Calculated properties

transition-state theory on rev-vdW-DF2//r2SCAN+rVV10 gives the reaction C6H18NSi2* → CH2* + C5H16NSi2* at a full inhibitor layer of hexamethyldisilazane (bound by SiMe3(NHSiMe3) → Si2C6H18N* + ½ H2; 2.0 per nm²) on bare W(110) (1.48 nm² cell) (remark: r2SCAN+rVV10 missed its lab check on layers' densities and losses; some of the layer's molecules broke further as it was packed; with estimated vibrations) an Arrhenius activation energy in the forward direction at 250 °C of 0.16 eV, a log10 of the first-order rate constant of the forward reaction in s⁻¹ at 250 °C of 11.2 and a log10 of the forward turnover frequency in s⁻¹ at 250 °C, neglecting the reverse reaction of 11.2.
optB88-vdW//r2SCAN+rVV10 gives the reaction Ru(EtCp)2 → C14H17Ru* + H* (by C-H scission; Ru(EtCp)2 = bis(ethylcyclopentadienyl)ruthenium) at a full inhibitor layer of (dimethylamino)trimethylsilane (bound by SiMe3(NMe2) → SiC5H14N* + ½ H2; 2.0 per nm²) on bare Cu(100) (1.01 nm² cell) (remark: not checked against measurements) a transition-state level, with the zero of energy at the separated reactants of 1.28 eV, a shift of the transition-state energy by the inhibitor, inhibited less uninhibited surface, each at its best site of 1.15 eV and a reaction energy to the adsorbed products, relative to the separated reactants of 0.84 eV.
transition-state theory on optB88-vdW//r2SCAN+rVV10 predicts that H2 adsorbed on a full inhibitor layer of (dimethylamino)dimethyl(octyl)silane (bound by SiMe2(nOct)(NMe2) + H* → SiC10H23* + C2H7N; 0.7 per nm²) on methylated amorphous SiO2 with 2.8 Si-CH3/nm² and 1.4 OH/nm² (model of SiOCH) (simulation cell cross-section 1.45 nm²) (remark: r2SCAN+rVV10 missed its lab check on layers' densities and losses; one patch of a glass that a learned potential made; the slab may have a lower form) has a common logarithm of k_des in s⁻¹ for the molecularly adsorbed species leaving intact at 150 °C of 12.5, a common logarithm of k_des in s⁻¹ for the molecularly adsorbed species leaving intact at 250 °C of 12.6, a common logarithm of k_des in s⁻¹ for the molecularly adsorbed species leaving intact at 350 °C of 12.6 and a common logarithm of k_des in s⁻¹ for the molecularly adsorbed species leaving intact at 450 °C of 12.6.
transition-state theory on r2SCAN+rVV10 predicts that the reaction Ru(tmm)(CO)3 → Ru(tmm)(CO)2* + CO* (Ru(tmm)(CO)3 = tricarbonyl(trimethylenemethane)ruthenium) at a full inhibitor layer of octylphosphonic acid (bound by OctPO3H2 → PC8H18O3* + ½ H2; 5.0 per nm²), less one molecule per cell, on clean TiN(100) (lateral cell area 1.78 nm², under 10 Pa of gas) (remark: not checked against measurements; from a constrained structure, not a true saddle; its electronic state is in doubt; the final products' energy is unknown; with estimated vibrations) has a log10(r_net / s⁻¹) per site at 150 °C, competing reactions neglected of -37.5, a log10(r_net / s⁻¹) per site at 250 °C, competing reactions neglected of -30.8 and a log10(r_net / s⁻¹) per site at 350 °C, competing reactions neglected of -26.2.
optB88-vdW//r2SCAN+rVV10 gives the reaction [C6H6N]* + Hf(MeCp)2Me2 → Me* + [C6H6N]Hf(MeCp)2Me* (Hf(MeCp)2Me2 = dimethylbis(methylcyclopentadienyl)hafnium) at a full inhibitor layer of aniline (bound by aniline → C6H6N* + ½ H2; 1.9 per nm²) on Ru(0001) (clean surface) (simulation cell cross-section 1.57 nm²) (remark: not checked against measurements) a reaction energy to the adsorbed products, relative to the separated reactants of -1.50 eV.
optB88-vdW//r2SCAN+rVV10 predicts that the reaction MoO2Cl2 → MoO2Cl* + Cl* at a full inhibitor layer of CF3C2H4SH (bound by CF3C2H4SH → C3H4SF3* + ½ H2; 5.9 per nm²) on Mo(110) (clean surface) (simulation cell cross-section 1.54 nm²) (remark: not checked against measurements; the inhibitors move aside, over an unknown barrier) has a reaction energy to the adsorbed products, relative to the separated reactants of -1.87 eV.
r2SCAN+rVV10 gives bis(ethylcyclopentadienyl)ruthenium adsorbed on a full inhibitor layer of aniline (bound by aniline → C6H6N* + ½ H2; 4.3 per nm²), less one molecule per cell, on clean NiAl(110) (simulation cell cross-section 0.92 nm²) (remark: crowded by its periodic images) a shortest H···H distance between the molecule and an inhibitor of 2.16 angstrom, a height of the precursor Ru atom above the topmost heavy atom of the undisturbed layer of 1.9 angstrom and a net charge of the adsorbed molecule by Bader charge analysis of 0.00 e.
ωB97M-V//r2SCAN+rVV10 gives the reaction O-H* + Hf(NMe2)4 → O-Hf(NMe2)3* + HNMe2 (Hf(NMe2)4 = tetrakis(dimethylamido)hafnium) at a full inhibitor layer of 1-octanethiol (bound by OctSH + OH* → C8H17S* + H2O; 4.2 per nm²) on amorphous HfO2 with 6.7 OH per nm² (1.19 nm² cell) (remark: not checked against measurements; from a constrained structure, not a true saddle; one patch of a glass that a learned potential made) a transition-state level, with the zero of energy at the separated reactants of 4.19 eV, an activation barrier from the adsorbed state of 4.95 eV and a shift of the transition-state energy by the inhibitor, inhibited less uninhibited surface, each at its best site of 6.32 eV.
r2SCAN+rVV10 predicts that the reaction RuEt(CO)2* + H2 → RuH(CO)2* + C2H6 on wurtzite CoO(0001) with 5.7 bridging OH per nm² (a model of cobalt's native oxide), carrying the product of O-H* + RuCpEt(CO)2 → O-RuEt(CO)2* + CpH (simulation cell cross-section 1.40 nm²) (remark: not checked against measurements) has a reaction energy to the adsorbed products, relative to the separated reactants of -0.92 eV, a reaction energy between isolated reactants and isolated products of -0.58 eV and an E_des of the gaseous product of 0.33 eV.
r2SCAN+rVV10 predicts that the reaction Hf(NEtMe)4 → C12H31HfN4* + H* (by C-H scission, with the H going to the surface's N; Hf(NEtMe)4 = tetrakis(ethylmethylamido)hafnium) on distorted cubic TaN(100), bare (simulation cell cross-section 1.54 nm²) (remark: not checked against measurements; a structure isn't fully relaxed; the ideal slab's distortion is peculiar to this cell) has a ΔE_rxn (separated reactants → adsorbed products, surface annealed) of -4.38 eV.
transition-state theory on HSE06-D3(BJ)//r2SCAN+rVV10 gives the reaction Ru(C6H6)(chd·H)* + H2 → Ru(chd·H)(H2)* + C6H6 (with the co-reactant's H-H bond parted) on Si(100)-(2×1), with one H on each dimer atom, carrying the product of Si-H* + Ru(C6H6)(chd) → Si-Ru(C6H6)(chd·H)* (lateral cell area 1.18 nm², under 10 Pa of gas) (remark: not checked against measurements; a higher saddle may lie on the way; a lower path may exist; with estimated vibrations) a k_B T² d ln k/dT for the reaction from the adsorbed state at 250 °C of 1.00 eV, a decadic logarithm of the rate coefficient in s⁻¹ for reaction out of the adsorbed state at 250 °C of 1.8 and a decadic logarithm of the reaction probability per incident molecule at 250 °C of -10.4.
transition-state theory on optB88-vdW//r2SCAN+rVV10 gives the reaction C2H5O* + H2O → EtOH + OH* at a full inhibitor layer of ethanol (bound by EtOH + OH* → C2H5O* + H2O; 4.7 per nm²) on amorphous Ta2O5 with 4.7 OH per nm² (1.27 nm² cell, gas at 10 Pa) (remark: r2SCAN+rVV10 missed its lab check on layers' densities and losses; one patch of a glass that a learned potential made; the slab has a lower form) a k_B T² d ln k/dT for the reaction from the adsorbed state at 250 °C of 0.56 eV, a decadic logarithm of the rate coefficient in s⁻¹ for reaction out of the adsorbed state at 250 °C of 7.2, a log10 of the reverse rate constant in s⁻¹ at 250 °C of 11.6, an Arrhenius-form activation energy for release of the gaseous product from the surface at 250 °C of 0.54 eV, a base-10 logarithm of the product desorption rate constant in s⁻¹ at 250 °C of 12.5 and a decadic logarithm of the reaction probability per incident molecule at 250 °C of -3.8.
transition-state theory on r2SCAN+rVV10 predicts that the reaction O-H* + MoO2Cl2 → O-MoO2Cl* + HCl at a full inhibitor layer of 3-hexyne (bound by hexyne + H* → C6H11*; 2.7 per nm²), less one molecule per cell, on native oxide of tungsten, modeled as amorphous WO3 with 4.1 OH per nm² (lateral cell area 1.46 nm², under 10 Pa of gas) (remark: not checked against measurements; one patch of a glass that a learned potential made; the top may be a constrained point on the way into the layer; with estimated vibrations) has a k_B T² d ln k/dT for the reaction from the adsorbed state at 400 °C of 0.38 eV, a log10 of the attempt frequency for reaction from the adsorbed state in s⁻¹ at 400 °C of 12.0, a decadic logarithm of the rate coefficient in s⁻¹ for reaction out of the adsorbed state at 400 °C of 9.2, a log10 of the reverse rate constant in s⁻¹ at 400 °C of 12.5 and a decadic logarithm of the reaction probability per incident molecule at 400 °C of -3.6.
transition-state theory on optB88-vdW//r2SCAN+rVV10 predicts that the reaction Ru(chd)(CO)2* + H2 → Ru(chd)(CO)2(H2) (which leaves the surface) on amorphous Al2O3 with 7.2 OH per nm², carrying the product of Ru(chd)(CO)3 → Ru(chd)(CO)2* + CO (1.11 nm² cell, gas at 10 Pa) (remark: not checked against measurements; one patch of a glass that a learned potential made; the saddle may be that of another motion; the slab has a lower form) has a log10(r_net / s⁻¹) per site at 150 °C, competing reactions neglected of -4.1, a log10(r_net / s⁻¹) per site at 250 °C, competing reactions neglected of -2.0, a log10(r_net / s⁻¹) per site at 350 °C, competing reactions neglected of -0.9 and a log10(r_net / s⁻¹) per site at 450 °C, competing reactions neglected of -0.1.